Compound  Symmetry  Method  Mean atomic volume [Å3/atom]
LuRhH$_{6}$  R$\bar{3}$m  MS0  7.7
La$_{5}$Pb$_{2}$O$_{12}$  C2/m  DFT-r2SCAN  16.5